First-principles data

Formula	Symmetry	System	Functional	Remark	Result
Ni2Ge	P-62m	Zn substituting for Ge (site 1 of 2), 1 in 9	r2SCAN	-	substitution energy 0.81 eV
Mo2Te8VW	P3m1	point defect Te_i^{0}, calculated in a cell of 36 atoms	rVV10	doubtful: the moment doesn't fit the electron count, so bands are partly filled on this k-mesh	total magnetic moment per cell 2.804 Bohr magnetons; maximum spin magnetic moment on a single atom 0.983 Bohr magnetons
Cu2Ge3Sr3	Cmcm	(001)-oriented surface, 7.9 Å thin film	r2SCAN	-	DOS within ~0.2 eV of EF 0.912 states/eV per atom
Al4GaP2Sb3	Cm	(010)-oriented surface, 6.2 Å thin film	rev-vdW-DF2	-	electron affinity 5.05 eV
Al5Ni2Pt2Ru	P4mm	-	r2SCAN	-	a-axis length 3.003 Å; length of lattice vector c 14.55 Å
Ga3AlP2Sb2	C2	neutral Sb vacancy, 32-atom cell, from the pure elements	HSE06	doubtful: it includes the strain energy of another functional's geometry	defect formation energy 3.36 eV
Ag2SiTe3	Imm2	(010)-oriented surface, 12.9 Å thin film	r2SCAN	-	WF 4.81 eV
rutile O2V	-	point defect Si_O, 25% Si doping	PBEsol+DMFT	-	largest paramagnetic-state d-shell local moment at long times 1.217 Bohr magnetons; largest instantaneous d-electron local moment 1.981 Bohr magnetons